{"formula": "Hg4 S1 Se2 Te1", "sg": "R3m", "xc": "PBEsol+D3(BJ)", "volume [Å³ per atom]": 28.8}
{"formula": "C2 Ge1 Hf4 S1", "sg": "P-6m2", "xc": "DFT-LDA", "volume [Å³ per atom]": 14.7}
{"formula": "Ag5 Ge1", "sg": "C2/m", "xc": "PET-OMat-S (machine-learned potential)", "volume [Å³ per atom]": 17.9}
{"formula": "GeSi5C2", "sg": "Pmm2", "xc": "GFN1-xTB (tight binding)", "volume [Å³ per atom]": 16.1}
{"formula": "CuIn2", "sg": "Fm-3m", "xc": "SevenNet-l3i5 (machine-learned potential)", "volume [Å³ per atom]": 21.9}
{"formula": "Ti2InC", "sg": "P63/mmc", "case": "-0.75% uniaxial strain along [0001]", "xc": "PET-OMat-S (machine-learned potential)", "volume [Å³ per atom]": 15.1}
{"formula": "Au2 Ca1 Pt1", "sg": "P4/mmm", "xc": "rev-vdW-DF2", "volume [Å³ per atom]": 18.2}
{"formula": "Mo1 O5 Zn2", "sg": "C2", "case": "at 6 GPa", "xc": "r2SCAN meta-GGA", "volume [Å³ per atom]": 11.6}
{"formula": "In4 S1 Se3", "sg": "R3m", "case": "at 2 GPa", "xc": "r2SCAN+D4", "volume [Å³ per atom]": 27.2}
{"formula": "Pt2Zn5Au", "sg": "I4/mmm", "xc": "DFT (PBEsol)", "volume [Å³ per atom]": 14.4}
{"formula": "I6 Mg1 Pb2", "sg": "C2/m", "case": "+3% uniaxial strain along [010]", "xc": "rVV10", "volume [Å³ per atom]": 41.0}
{"formula": "Ag1 Au1 Cu2 Si4 Sr2", "sg": "C222", "xc": "vdW-DF-cx", "volume [Å³ per atom]": 18.4}
{"formula": "As2 Ga5 P2 Sb1", "sg": "R3m", "xc": "PET-OMAD-S (machine-learned potential)", "volume [Å³ per atom]": 22.7}
{"formula": "Al2 As2 In3 P3", "sg": "R3m", "xc": "DFT (PBEsol)", "volume [Å³ per atom]": 24.4}
{"formula": "HIrS2", "sg": "R3m", "xc": "DFT (PBEsol)", "volume [Å³ per atom]": 16.0}
{"formula": "bromine pentafluoride", "sg": "Cmc2₁", "xc": "r2SCAN+D3(BJ)", "volume [Å³ per atom]": 14.8}